Compound, Space group, Case, Theory, Remark, Result
Sn₂Si₂CGe₃, "Cmm2, orthorhombic", -, rMS-RPBEl, doubtful: it includes the strain energy of another functional's geometry, formation energy 0.27 eV per atom
InPt₅, -, "(010)-oriented film, ~12 Å thick, outermost Pt replaced by Ag", DFT (r2SCAN), -, work function 4.17 eV
Pt5NiGeSi2, I-4m2, "(100) surface, 7.8 Å film", hybrid DFT (HSE06), -, work function 5.00 eV
Ni₃MnSe₄, "P4̄3m, cubic", "substitutional S on the Se site, 1 out of 16", optB86b-vdW, "doubtful: the average over energy may be far from the value at the Fermi level itself, and can even change the other way", density of states within about 0.4 eV of the Fermi level 0.647 states/eV per atom
AgScSrSSe₂, "Cmcm, orthorhombic", -, r2SCAN-L, -, theoretical widest gap near the Fermi level 1.155 eV; theoretical gap between filled and empty levels 1.155 eV
TiMnRuSn, F-43m, "(110) surface, 4.3 Å film", DFT-PBEsol, doubtful, mean distance to the nearest neighbour 2.488 Å; distance between the film's outermost nuclei 2.994 Å; shortest distance between two atoms 2.409 Å
famatinite-type Cu₃AsSe₄, -, -, AM05, -, density of states within about 0.4 eV of the Fermi level 0.385 states/eV per atom
Sn₂Mg₂P₃As, "C2, monoclinic", "substitutional In on the Mg site, 1 out of 12", optB88-vdW, doubtful: it includes the strain energy of another functional's geometry, substitution energy 1.44 eV
Ba₃SeO₆, "R3̄, rhombohedral", "substitutional Sr on the Ba site (6-fold site), 1 out of 9", LAK, doubtful: it includes the strain energy of another functional's geometry, substitution energy -0.79 eV
Pd₈TeS, "P4̄, tetragonal", -, rSCAN, -, volume 16.0 Å³ per atom
(101) Ti₅Sb₃ surface, "I4/mcm, tetragonal", t_film = 4.8 Å, DFT (LDA), doubtful: it includes the strain energy of another functional's geometry, surface energy 1.22 J/m²
(100) Pb₄Se₃Te surface, "Imm2, orthorhombic", t_film = 12.4 Å, hybrid DFT (HSE06), doubtful: it includes the strain energy of another functional's geometry, surface energy 0.13 J/m²